Calculated properties

Calculations on CH-covered Ir(211) (periodic surface cell of 1.09 square nanometres) with rev-vdW-DF2 yield a φ (coverage 0.9 nm⁻²) of 5.37 eV, a mean Bader partial charge summed over each adsorbate, at 0.9 adsorbates per square nanometer of -0.35 e, a φ (coverage 3.7 nm⁻²) of 4.97 eV, a mean Bader partial charge summed over each adsorbate, at 3.7 adsorbates per square nanometer of -0.38 e, a φ (coverage 5.5 nm⁻²) of 4.71 eV and a mean Bader partial charge summed over each adsorbate, at 5.5 adsorbates per square nanometer of -0.37 e.